Simulation summary

Compound; Symmetry; System; Functional; Remark; Result
trigonal Ge6 S1 Se3 Te2; No. 156; under biaxial strain of +3% in the (0001) plane; DFT (PBEsol); doubtful: the gap is so narrow that the bands may be inverted; harmonic average of the effective mass of holes over crystal directions 0.144 m_0
CdPb4S4Se; R3m; +2.25% uniaxial strain along [11-20]; DFT (PBEsol); -; "harmonic average of the effective mass of holes over crystal directions 0.192 m_0; E_strained − E_unstrained 2.198 meV atom⁻¹; uniaxial stress σ (positive in tension) 1.286 GPa"
cubic Ge1 Hf1 O3; No. 221; at 3 gigapascals; r2SCAN meta-GGA; doubtful; harmonic average of the effective mass of holes over crystal directions 1.639 m_0
triclinic C18H14O2S2; No. 2; -; rVV10; doubtful; harmonic average of the effective mass of holes over crystal directions 1.488 m_0